First-principles data

HfHgTe2 (P3m1)
functional: GGA-PBEsol
cell volume per atom: 31.2 Å³/atom

Rh₄Sn₃Pb₅ (P4̄3m), uniaxial strain ∥ [110]: -1.2%
functional: rMS-RPBEl
cell volume per atom: 23.1 Å³/atom

TiCu2Pt2 (I4/mmm)
functional: SCAN+rVV10
cell volume per atom: 13.8 Å³/atom

Sc4TiVNi6 (C2/m)
functional: r2SCAN+rVV10
cell volume per atom: 14.6 Å³/atom

cubic cesium hafnium bromide, input cell with Fm-3m symmetry
functional: r2SCAN+D3(BJ)
cell volume per atom: 35.2 Å³/atom

TaTiSiC₃ (P3m1)
functional: SCAN+rVV10
cell volume per atom: 12.4 Å³/atom

Na₂CsNbO₄ (I4̄2m)
functional: PET-OMAD-S (machine-learned potential)
cell volume per atom: 17.7 Å³/atom

D03 Mn₃Ga (Fm3̄m)
functional: SevenNet-l3i5 (machine-learned potential)
remark: not the ground state
cell volume per atom: 12.0 Å³/atom

V₂WO₈ (Cm)
functional: GGA-PBEsol
cell volume per atom: 12.8 Å³/atom

VIr₂Rh (P4/mmm), (110)-plane biaxial strain: +2%
functional: HSE06 hybrid DFT
cell volume per atom: 13.9 Å³/atom

NaZnAsO4 (I-4), +1% uniaxial strain along [100]
functional: DFT-LDA
cell volume per atom: 13.2 Å³/atom

SrCaLa₄In₂N₂ (I4/mmm), uniaxial strain ∥ [110]: +1.2%
functional: GGA-PBEsol
cell volume per atom: 26.0 Å³/atom